Computed values

Crystal & Symmetry & System & Method & Remark & Result \\
\hline
BaSi6ON8 & Imm2 & F on O's site & r2SCAN with HSE06 band edges & further charges may be stable & emission linewidth at 300 K for hole capture by the -1 charge state 0.86 eV \\
Sr$_2$MgWO$_6$ (strontium magnesium tungstate) & I4/m, No. 87 & W-on-Mg antisite ($\mathrm{W_{Mg}}$) & r2SCAN with HSE06 band edges & - & emission linewidth at 300 K for hole capture by the +1 charge state 0.58 eV \\
NaBa$_3$TaO$_6$ & R$\bar{3}$c, No. 167 & Ta-site W ($\mathrm{W_{Ta}}$) & r2SCAN with HSE06 band edges & - & emission linewidth at 300 K for hole capture by the 0 charge state 0.66 eV \\
Dy2O3 (dysprosium oxide) & Ia-3 & substitutional carbon on the dysprosium site, site 24d at 0.28 0 0.25 & r2SCAN with HSE06 band edges & further charges may be stable & emission linewidth at 300 K for hole capture by the -3 charge state 0.74 eV \\
tetragonal arsenic pentoxide & - & As-site W ($\mathrm{W_{As}}$), site at 0.1 0.1 0, multiplicity 4, Wyckoff letter a & r2SCAN with HSE06 band edges & further charges may be stable & emission linewidth at 300 K for hole capture by the 0 charge state 0.65 eV \\
BaV$_2$TeO$_8$ & P2$_1$/c, No. 14 & vanadium-on-Te antisite & r2SCAN with HSE06 band edges & - & emission bandwidth at 300 K for electron capture by a center of charge +1 0.61 eV \\
tetragonal BaTiO3 & P4mm & Co on Ti's site & r2SCAN with HSE06 band edges & By its imaginary polar vibration the perfect crystal would distort at 0 K, and these numbers are for the undistorted form & emission linewidth at 300 K for hole capture by the -2 charge state 0.57 eV \\
cubic scandium oxide & Ia$\bar{3}$, No. 206 & interstitial Fe atom ($\mathrm{Fe_{i}}$) & HSE06 & further charges may be stable & emission linewidth at 300 K for hole capture by the +1 charge state 0.64 eV \\
1:2 ordered perovskite barium magnesium tantalate & - & Ta-site W ($\mathrm{W_{Ta}}$) & r2SCAN with HSE06 band edges & further charges may be stable & emission linewidth at 300 K for hole capture by the 0 charge state 0.68 eV \\
RbLaW2O8 & C2/m & W on La's site & r2SCAN with HSE06 band edges & - & emission linewidth at 300 K for hole capture by the +2 charge state 0.68 eV \\
Ba$_2$NH (barium nitride hydride) & R$\bar{3}$m, No. 166 & interstitial N ($\mathrm{N_{i}}$) & r2SCAN with HSE06 band edges & further charges may be stable & emission linewidth at 300 K for hole capture by the -1 charge state 0.47 eV \\
BaTaF7 & Pa-3 & W on Ta's site & r2SCAN with HSE06 band edges & - & emission linewidth at 300 K for hole capture by the 0 charge state 0.75 eV \\